First-principles data

When C_N (next to 2 Ru) in orthorhombic La₂RuN₃ (space group Immm) (site fraction 1/15) is calculated with hybrid DFT (HSE06), the density of states N(E) averaged over approximately EF ± 0.4 eV is 0.218 states/eV per atom.